DFT results

formula  symmetry  case  method  remark  result
In6NP5  P3m1  -  r²SCAN  -  lattice parameter along the a axis 4.076 Å; lattice constant c 20.02 Å
FIrS  R3m  Sb_S center, 1 in 16  GGA-PBEsol  doubtful: it includes the strain energy of another functional's geometry  substitutional energy 1.87 eV